Computed values

Q: What does B3LYP-D4/C-PCM give for the third transition state for Si–N bond cleavage by aqueous H2SO4 in the silicon nitride cluster model SiF3-N(SiH3)2 (3 further explicit waters, etchant at 1 mol/L, its parts already together, associative path; at this point: H transfer)?
A: The internuclear distance of the scissile Si–N bond to the leaving group is 1.855 Å and the imaginary frequency (absolute value) is 348 1/cm.

Task: estimate the HSE06//r²SCAN+rVV10 result for the reaction 1/2 H2(g) → H(surface) on pristine a-InGaZnO4 after adsorption of 6.9 H/nm² (1.16 nm² cell) (remark: not checked against measurements; a rebuilt layer, which a real surface needn't reach; one patch of a glass that a learned potential made).
Answer: integral reaction energy at this coverage, averaged from zero coverage -0.52 eV and interval-averaged reaction energy (coverage from 5.2/nm² to the current coverage) -0.35 eV

Task: estimate the PBEsol on r²SCAN geometries result for a recoiling Ge atom in Ge (space group Fd-3m) (bonded to 4 Ge, 144-atom cell at 0 K, kicked along [-0.04 -0.73 1], 35° from pointing at a bonded neighbour, on a line that passes 0.6 Å from the Ge atom 4.0 Å ahead, one trajectory after a recoil of 51.4 eV) (remark: not checked against measurements).
Answer: max. PE over trajectory frames (perfect lattice taken as zero) 30.21 eV

Q: What does DD-PBE0 on HSE06 geometries give for the fluorine–aluminum complex (F_{O}–Al_{Si}) in α-quartz SiO2 (charge -1, spin 1/2, about C1 symmetry, nucleus: O with 2 Si at 1.60 to 1.63 Å, 1.63 Å from the atom with the most spin) (remark: this charge is never the stable one)?
A: The ¹⁷O A_iso is -41.1 MHz, the axial component of the ¹⁷O hyperfine tensor, (A∥ − A_iso)/2 is -5.06 MHz, the ¹⁷O quadrupole coupling constant is -5.57 MHz and the Voronoi atomic spin population ρ is 0.032 electrons.

Q: What does PBEsol ΔSCF on r²SCAN+rVV10 geometries give for a C atom (in C8H11O2Si; bonded to H and 2 C; one of 5 alike) of the adsorbed product of the step O-H* + SiPh(OMe)3 → O-SiPh(OMe)2* + MeOH on hydroxylated α-Al2O3(0001) termination with 15.3 μ-OH/nm² (coverage 0.73 per nm²) (remark: its lab check passed, but had no case like this; the product may have lower forms)?
A: The C 1s XPS peak position on a binding-energy scale zeroed at the adsorbate-free surface's vacuum level and calibrated with one measured line is 289.40 eV.

Q: What does r²SCAN-D4//ωB97X-D3(BJ) give for an intermediate of the gas-phase reaction RuCp2 + SiF(OSiH3)3 → RuCpF + Si(OSiH3)3(cyclo[CHCHCHCHCH]) (singlet, with both the old and the new bonds; second reactant: a molecular model of a fluoride; surface modeled: silica) (remark: not checked against measurements)?
A: The ΔH(298 K) relative to separated reactants is 209.6 kJ mol⁻¹.

Q: What does PBEsol give for a (110) MgO/CaO superlattice in the rock-salt structure (3 and 1 cation planes in turn, stress-free, space group Pmmm, pseudocubic axes a ≤ b, single domain at 0 K and fixed strain) (remark: not checked against measurements; r2SCAN+rVV10 misses the rise in permittivity seen in real (Be,Mg)O films)?
A: The average static dielectric constant is 16.3, the static dielectric constant perpendicular to the layers is 13.3, the εs along a is 15.1, the static εr along b is 15.1 and the static relative permittivity along the c axis is 18.6.

Q: What does PBEsol on HSE06 geometries give for a gallium antisite on the arsenic site (Ga_{As}) in GaAs (charge -1, spin 1/2, about C3v symmetry, nucleus: As with 4 Ga at 2.44 to 2.48 Å, 3.95 Å from the atom with the most spin, mean of 3 alike)?
A: The CQ(⁷⁵As) is -14.6 MHz and the Voronoi atomic spin population ρ is 0.036 electrons.

Task: estimate the r2SCAN result for an extra Mo atom in amorphous HfAl2O5 (charge +4, mean over cells' lowest sites) (remark: a learned potential made the glass).
Answer: Bader partial charge of molybdenum 2.27 e and net spin moment 2 Bohr magnetons

Q: What does RPBE//rev-vdW-DF2 give for CO2 adsorbed on Ru(0001) precovered with 9.8 CO per nm² (1.02 nm² cell) (remark: the same calculation in rev-vdW-DF2 missed its lab check on clean surfaces; it binds differently on the clean surface)?
A: The adsorption energy penalty vs. the clean surface (positive = weaker binding) is -0.10 eV.

Q: What does r²SCAN+rVV10 give for isolated Fe atom on defective free-standing ML 1H-MoTe2 (one V_Te, upper Te sublayer) (where it lands from above)?
A: The Bader partial charge of iron is 0.25 e, the m_Hirshfeld(Fe) is 3.29 Bohr magnetons, the net spin moment is 4 Bohr magnetons and the shortest Fe–Mo distance d_min is 2.52 Å.

Q: What does ωB97M-V//ωB97X-D3(BJ) give for the gas-phase ion-pair formation e⁻ + Ag(NH3) → Ag⁻ + NH3⁺ + e⁻ (remark: not checked against measurements)?
A: The 0 K thermochemical limit for the reaction is 9.27 eV.